First-principles data

At the r2SCAN+SOC level, HgCdSeTe (space group Pmc21) (remark: doubtful: it includes the strain energy of another functional's geometry) shows a heat of formation of -0.4 eV per atom.
At the SevenNet-0+D3(BJ) (machine-learned potential) level, Hg6PbCdSe8 (space group Pm) shows a highest Γ-point phonon frequency of the simulation cell of 175.0 cm⁻¹ and a ΔE_mix vs. Pmn21 CdHg3Se4 and Pmn21 PbHg3Se4 of 1.621 meV atom⁻¹.
At the DFT (r2SCAN) level, a neutral Ga monovacancy in Ga6Y2La (space group P-31m) (27-atom supercell) shows a N(E) within ~0.4 eV of E_F of 0.489 states/eV per atom.
At the r2SCAN+rVV10 level, the (001) surface of scheelite-type BaMoO4 (space group I41/a) (9.5 Å film) shows a surface energy of 0.6 J/m^2.
According to hybrid DFT (HSE06), a neutral Si vacancy (site 6 of 6) in Sn3GeSi6 (space group Cm) (30-atom cell, from the pure elements) (remark: doubtful: it includes the strain energy of another functional's geometry) has an E_form of 2.2 eV.
At the DFT-LDA level, the (100) surface of Ga2Sn2Bi (space group P4/mbm) (4.3 Å film) shows a N(E) within ~0.2 eV of E_F of 0.526 states/eV per atom.
According to DFT (PBEsol), ZrHfCSi (space group P4/mmm) (remark: without LO-TO splitting) has a maximum zone-center phonon frequency (no LO-TO splitting) of 477 cm⁻¹.
At the DFT (PBEsol) level, Al2CoIr (space group P4/mmm) shows a total magnetic moment per atom of 0.0 μ_B/atom.